Computed values

Q: What does RPBE on rescaled rev-vdW-DF2 geometries give for Hf substituting for one Si atom in the outermost layer of the Mo/Si-terminated tetragonal MoSi2(110) surface (remark: the same calculation in rev-vdW-DF2 missed its lab check on pure metals)?
A: The formation energy of substitutional Hf on the Si site (referenced to the elemental solids) is 0.09 eV and the energy of segregation from the corresponding site 4.5 Å deep to this site (negative if favorable) is -1.52 eV.